SG4 predicts that Ag2HgGeSe2Te2 (space group Fmm2) (+3% uniaxial strain along [100]) has a total energy per atom referenced to zero strain of 2.243 meV atom⁻¹ and a uniaxial stress (tension positive) of 0.830 GPa.